## InGaZnO4 (amorphous, low density, 5.53 g/cm³), O atom (bonded to 1 In, 1 Ga and 1 Zn; 3.05 Å from the defect) at interstitial H (charge -1; as H on metal; nearest metals In at 1.9 Å, In at 2.3 Å, Ga at 3.2 Å, In at 3.2 Å and In at 3.3 Å)
DFT-r2SCAN results
remark: not checked against measurements; a learned potential made the glass; usually not the lowest form at this charge; without the cell's charged background, about 0.2 eV higher per unit of positive charge; with the core hole its sign may differ
O 1s BE shift (initial state only) vs. mean O BE of the defect-free film: -0.04 eV
initial-state O 1s core-level shift (CLS) from the same atom's binding energy in the pristine structure: -0.01 eV